formula; case; theory; remark; ¹⁷O C_Q [MHz]
InGaZnO₄ in a low-density amorphous state at 5.53 g/cm³; O atom (bonded to 1 In, 1 Ga and 2 Zn at 1.90 to 2.24 Å), quenched structure 6, no defects; HSE06 on r2SCAN geometries; "such values missed their lab check; a learned potential made the glass"; 2.79